Calculated properties

A Ga atom (bonded to 5 O; 3.69 Å from the defect) at an O vacancy (charge 0; the missing O was bonded to 3 In and 1 Ga; nearest metals In at 1.5 Å, In at 2.1 Å, Ga at 2.5 Å, In at 2.8 Å and Ga at 3.5 Å) in amorphous-phase InGaZnO4 was studied in DFT (r2SCAN) (remark: such values missed their lab check; a learned potential made the glass), where its quadrupole coupling C_Q of ⁷¹Ga equals -16.5 MHz and its field-gradient asymmetry η equals 0.12.